compound	space group	method	reflectance (450 nm) [%]	reflectance (550 nm) [%]	reflectance (633 nm) [%]	reflectance (650 nm) [%]
LaNiB₄	I4/mmm	r2SCAN	40	42	46	47